Simulation summary

formula & symmetry & case & theory & remark & substitution energy [eV] \\
\hline
tantalum disilicide & No. 151 & Sn atom occupying a Si lattice site, sublattice concentration 1/18 & LAK & doubtful: it includes the strain energy of another functional's geometry & 2.0 \\
CoAlGe & No. 129 & Pb atom occupying a Ge lattice site, sublattice concentration 1/8 & LDA & doubtful: it includes the strain energy of another functional's geometry & 1.7 \\
TiWMn$_4$ & No. 216 & Zr atom occupying a Ti lattice site, sublattice concentration 1/4 & HSE & - & 0.5 \\
gallium tantalate & No. 65 & F atom occupying an O lattice site (next to 1 Ga and 2 Ta), sublattice concentration 1/16 & HSE & - & 0.3 \\
VNi3Se4 & P-43m & Pt substituting for Ni, 1 in 12 & HSE & doubtful: the cells may differ in a second way, such as a distortion that only some of them made, so their differences needn't come from the stated change & -0.4 \\
cubic zirconium mononitride & - & H atom occupying a N lattice site, sublattice concentration 1/16 & r²SCAN & - & 3.0 \\
zincblende indium(III) arsenide & - & Ru atom occupying an In lattice site, sublattice concentration 1/16 & BLYP & doubtful: it includes the strain energy of another functional's geometry & 1.5 \\
Hf$_2$Zr$_3$TiN$_6$ & No. 12 & Sc atom occupying a Hf lattice site, sublattice concentration 1/6 & GGA-PBEsol & - & -0.6 \\
ScAl3N4 & P3m1 & Si substituting for Al (site 4 of 6), 1 in 18 & r²SCAN & - & 2.1 \\
CsCl-type VRu & - & Cu atom occupying a vanadium lattice site, sublattice concentration 1/16 & GGA-PBEsol & - & -0.3 \\
rhombohedral BaBiO3 & R-3 & P substituting for O, 1 in 18 & SevenNet-l3i5 (machine-learned potential) & - & 4.3 \\
TiCuAl2 & R-3m & Ni substituting for Cu (next to 6 Cu and 6 Ti), 1 in 8 & PET-OMat-S (machine-learned potential) & - & -0.3 \\
CaV$_3$Sb$_4$ & No. 69 & Ge atom occupying a Sb lattice site (6-fold site), sublattice concentration 1/16 & r²SCAN & - & -0.5 \\
inverse perovskite Sr$_3$SnO & - & Ge atom occupying a Sn lattice site, sublattice concentration 1/7 & r²SCAN & - & 0.6 \\
La3Zn8In3 & C2/m & Cd substituting for In (8-fold site), 1 in 6 & HSE & doubtful: it includes the strain energy of another functional's geometry & 0.2 \\
B11 TiAu & P4/nmm & Pt substituting for Ti, 1 in 16 & BEEF-vdW & doubtful: it includes the strain energy of another functional's geometry & 0.3 \\
BaScAs & P4/nmm & Pb substituting for As, 1 in 8 & optB88-vdW & doubtful: it includes the strain energy of another functional's geometry & 1.9 \\
NbW$_3$ & No. 131 & Sn atom occupying a Nb lattice site, sublattice concentration 1/8 & GGA-PBEsol & - & 1.1 \\
La6Sb5Se & C2/m & Y substituting for La (site 1 of 2), 1 in 18 & PET-MAD-S 1.6 (machine-learned potential) & - & 0.4 \\
Ta$_5$Mo$_4$ & No. 164 & Nb atom occupying a Ta lattice site (site 3 of 3), sublattice concentration 1/20 & PET-OMat-S (machine-learned potential) & - & 0.1 \\
Hf$_2$CoNi & No. 123 & Ti atom occupying a Hf lattice site, sublattice concentration 1/16 & HSE & doubtful: the cells may differ in a second way, such as a distortion that only some of them made, so their differences needn't come from the stated change & 0.0 \\
corundum-type vanadium(III) oxide & - & Cl atom occupying an O lattice site, sublattice concentration 1/24 & GAM & doubtful: it includes the strain energy of another functional's geometry & 3.8 \\
hexagonal nickel nitride & - & Co atom occupying a Ni lattice site, sublattice concentration 1/18 & GGA-PBEsol & - & 0.1 \\
TaMoN & No. 129 & Sn atom occupying a Ta lattice site, sublattice concentration 1/8 & r²SCAN+rVV10 & - & 4.6 \\
body-centered tetragonal indium & - & substitutional Ga, sublattice concentration 1/32 & HSE & - & 0.2 \\
KTe$_3$O$_6$F & No. 148 & Rb atom occupying a K lattice site, sublattice concentration 1/4 & GGA-PBEsol & - & 0.0 \\
rhombohedral Bi & R-3m & Sr substituting for Bi, 1 in 32 & r²SCAN+SOC & doubtful: it includes the strain energy of another functional's geometry & -1.1 \\
TiAl2 & I41/amd & Co substituting for Ti, 1 in 8 & r²SCAN & doubtful & 1.4 \\
RbCuO$_2$ & No. 15 & K atom occupying a Rb lattice site, sublattice concentration 1/8 & HSE & doubtful: it includes the strain energy of another functional's geometry & 0.0 \\
Ga$_5$Al$_3$P$_5$As$_3$ & No. 6 & S atom occupying a P lattice site (site 5 of 5), sublattice concentration 1/10 & LDA & doubtful: it includes the strain energy of another functional's geometry & 0.0 \\
δ-Al$_3$Ni$_2$ & - & Sn atom occupying an Al lattice site (11-fold site), sublattice concentration 1/18 & r²SCAN+SOC & - & 0.8 \\
NiCu7Zn4 & P-1 & Pt substituting for Cu (next to 7 Cu, 2 Ni and 3 Zn), 1 in 14 & GGA-PBEsol & - & -0.6 \\